InGaZnO$_4$ in a low-density amorphous state at 5.24 g/cm³, O atom (neighbours Ga at 1.84 Å (which has 4 O), Zn at 1.90 Å (4 O), In at 2.09 Å (5 O); 3.32 Å from the defect) at an O vacancy holding one H (charge -1; as H on metal; the missing O was bonded to 1 In, 1 Ga and 1 Zn; nearest metals Zn at 1.5 Å, Ga at 1.9 Å, In at 2.2 Å, Zn at 2.7 Å and In at 3.1 Å); DFT (r2SCAN) (remark: not checked against measurements; a learned potential made the glass; metals trap two of the electrons, and in HSE06 such forms are almost never as stable as charge +1; without the cell's charged background, about 0.2 eV higher per unit of positive charge; with the core hole its sign may differ); ΔE$_B$(O 1s, initial state) with respect to the pristine-film O average -0.07 eV; ΔE$_B$(O 1s, initial state) with respect to the same site in the defect-free cell -0.75 eV
hydroxylated α-cristobalite SiO$_2$(101) (single silanols, 4.9 OH/nm²), band of the antisymmetric Mo-Cl stretch of Cl bonded to Mo (one mode per cell) at the reacting site after the step O-MoCl4* + H2O + H2O → O-MoCl3(OH)* + HCl + H2O (earlier: MoCl5 binds at O-H and loses Cl as HCl), A$_{cell}$ = 1.6 nm²; DFT-PBEsol (remark: not checked against measurements; the product may have lower forms; less sure, as it couples to atoms that were held); IR intensity per cell from the dynamic dipole normal to the surface 0.5 km/mol